At the PBE level, NbW2CN2 (P3m1) shows an average DOS within approximately ±0.2 eV of the Fermi level of 0.315 states/eV per atom. At the r2SCAN level, Ti2MoHf2N5 (Imm2, orthorhombic) (in the unit cell of Hf2ZrTi2N5) shows an average DOS within approximately ±0.2 eV of the Fermi level of 0.526 states/eV per atom. According to r2SCAN+SOC, ZrZn4P2As2 (P4/mmm, tetragonal) has an average DOS within approximately ±0.2 eV of the Fermi level of 0.130 states/eV per atom. At the PBE level, TiTaN2 (P-6m2, hexagonal) shows an average DOS within approximately ±0.2 eV of the Fermi level of 0.670 states/eV per atom and an average electron speed at the Fermi level of 2.471 10⁵ m/s. According to r2SCAN+rVV10, NbSn2Se6 (C2/m) has an average DOS within approximately ±0.2 eV of the Fermi level of 0.232 states/eV per atom. According to PBE, LaB2 (I4/mmm) has an average DOS within approximately ±0.2 eV of the Fermi level of 0.557 states/eV per atom and an average electron speed at the Fermi level of 5.255 10⁵ m/s. At the PBEsol level, a sheet of BiFe2Cl (remark: doubtful) shows an average DOS within approximately ±0.2 eV of the Fermi level of 0.468 states/eV per atom and a spin polarization P close to the Fermi level of 16.68 %. According to PBEsol, CsCl-type ruthenium monosilicide (Pm-3m, cubic) (remark: doubtful) has an average DOS within approximately ±0.2 eV of the Fermi level of 0.112 states/eV per atom. At the PBEsol level, TaFeSr2O6 (P4/mmm, tetragonal) shows an average DOS within approximately ±0.2 eV of the Fermi level of 0.269 states/eV per atom, a spin polarization P close to the Fermi level of -43.52 % and a maximum local spin moment of 3.107 μ_B. According to rev-vdW-DF2, Al3NiW (I4mm, tetragonal) (at 10 GPa) has an average DOS within approximately ±0.2 eV of the Fermi level of 0.607 states/eV per atom. According to PBE, Cu6SnGe (Pmm2) (+3% uniaxial strain along [001]) has an average DOS within approximately ±0.2 eV of the Fermi level of 0.293 states/eV per atom and a uniaxial stress (+ tensile, − compressive) of 1.946 GPa. At the vdW-DF-C09 level, TiWZr2Si4 (Pm, monoclinic) (-2.4% strain along [100], no Poisson relaxation) shows an average DOS within approximately ±0.2 eV of the Fermi level of 0.542 states/eV per atom. At the PBE level, NiPtGeSi (Pm, monoclinic) (+2.4% biaxial strain in (001), no Poisson relaxation) shows an average DOS within approximately ±0.2 eV of the Fermi level of 0.366 states/eV per atom, a strain energy of 16.94 meV per atom and a direction-averaged in-plane stress σ_ip (positive for tension) of 7.380 GPa. At the PBE level, AlFe2Mo (Fm-3m, cubic) (in the unit cell of CrFe2Al) shows an average DOS within approximately ±0.2 eV of the Fermi level of 0.803 states/eV per atom, an average electron speed at the Fermi level of 2.142 10⁵ m/s, a spin polarization P close to the Fermi level of 76.71 % and a maximum local spin moment of 0.393 μ_B. According to revTPSS, TaRu (P4/mmm) (-1% biaxial strain in the (110) plane) has an average DOS within approximately ±0.2 eV of the Fermi level of 0.972 states/eV per atom, an average electron speed at the Fermi level of 4.934 10⁵ m/s, a strain energy of 3.226 meV per atom and a direction-averaged in-plane stress σ_ip (positive for tension) of -3.404 GPa. At the RPBE level, delta-hafnium nitride shows an average DOS within approximately ±0.2 eV of the Fermi level of 0.320 states/eV per atom and an average electron speed at the Fermi level of 10.41 10⁵ m/s. According to PBE+SOC, InPdY2Ge4 (P4/mmm, tetragonal) (in the unit cell of Y2PdInSn4) has an average DOS within approximately ±0.2 eV of the Fermi level of 0.556 states/eV per atom. At the LDA level, NbTaO4 (Cmmm, orthorhombic) shows an average DOS within approximately ±0.2 eV of the Fermi level of 0.464 states/eV per atom. At the PBE+D3(BJ) level, SnAlCu3Ag3 (Pm, monoclinic) shows an average DOS within approximately ±0.2 eV of the Fermi level of 0.286 states/eV per atom. At the rSCAN level, TaNbAsBi (Imm2, orthorhombic) (at 7.5 GPa) shows an average DOS within approximately ±0.2 eV of the Fermi level of 0.236 states/eV per atom and an average electron speed at the Fermi level of 4.438 10⁵ m/s. At the revPBE level, Ga3InAs2Sb2 (Pm, monoclinic) (+2.25% shear, axes [001] and [010]) (remark: doubtful) shows an average DOS within approximately ±0.2 eV of the Fermi level of 0.060 states/eV per atom. According to PBEsol, a sheet of In2Te3 (+1% biaxial strain in its plane) has an average DOS within approximately ±0.2 eV of the Fermi level of 0.402 states/eV per atom and an average in-plane stress (tensile positive) of 0.855 N/m. According to WC, W2NbTa (F-43m, cubic) has an average DOS within approximately ±0.2 eV of the Fermi level of 0.652 states/eV per atom and an average electron speed at the Fermi level of 7.231 10⁵ m/s. At the PBEsol level, Zn3FeC4 (Immm, orthorhombic) (at 4 GPa) shows an average DOS within approximately ±0.2 eV of the Fermi level of 0.287 states/eV per atom.